Task: estimate the rev-vdW-DF2 result for an ordered monolayer of the carboxylic acid C12H25NO2 (R-COOH → RCOO* + ½ H2, R = 11-aminoundecyl) on pristine (111) facet of Ni (molecules packed at 3.85 per nm², 1 to a cell).
Answer: no. of gauche bonds in tails 0 per cell, average number of bonds to the surface 2 per molecule and mean d(O_mol–Ni_surf) 1.94 Å

Task: estimate the rev-vdW-DF2 result for an ordered monolayer of the phosphonic acid C6H6F9O3P (R-PO(OH)2 → RPO3H* + H*, R = 1H,1H,2H,2H-perfluorohexyl, H* on a surface anion) on clean rutile TiO2(110) (molecules packed at 2.09 per nm², 2 to a cell) (remark: sensitive to the slab's thickness).
Answer: no. of gauche bonds in tails 0 per cell, average number of bonds to the surface 2 per molecule and mean d(O_mol–Ti_surf) 2.02 Å

Task: estimate the rev-vdW-DF2 result for an ordered monolayer of the alcohol C18H38O (R-OH → RO* + ½ H2, R = octadecyl) on pristine (111) facet of Pt (molecules packed at 5 per nm², 1 to a cell).
Answer: no. of gauche bonds in tails 0 per cell, average number of bonds to the surface 1 per molecule and adsorbate oxygen to surface platinum bond length 2.03 Å

Task: estimate the rev-vdW-DF2 result for an ordered monolayer of the carboxylic acid C7H5F9O2 (R-COOH → RCOO* + ½ H2, R = 1H,1H,2H,2H-perfluorohexyl) on pristine (111) facet of Al (molecules packed at 2.9 per nm², 1 to a cell).
Answer: no. of gauche bonds in tails 0 per cell, average number of bonds to the surface 2 per molecule and mean d(O_mol–Al_surf) 1.92 Å